Sr5Si2As (space group I4/mcm) / r2SCAN+SOC / D(E) averaged from about 0.4 eV below to about 0.4 eV above EF: 0.307 states/eV per atom
Y2SiS (space group I4_1/amd) / vdW-DF / ΔEf: -1.58 eV/atom